* Ge5 Pb2 Si3 (#8): WC theoretical E_gap 0.00 eV
* Cd1 Te2 Zn1 (#156), Al_Cd defect (site 3 of 3), 1-in-9 replacement: PBEsol unit-cell edge length a 4.446 Å, lattice parameter c 21.80 Å, average nearest-neighbor distance at the 4-coordinate dopant site 2.655 Å, ΔV/V (per-atom volumes) 0.131 %
* Te5Se (C2), Bi substituting for Se, 1 in 6: rev-vdW-DF2 (remark: doubtful: it includes the strain energy of another functional's geometry) energy of substitution -0.19 eV
* Hf2MoWO10 (Pm): PBEsol bulk modulus B 20 GPa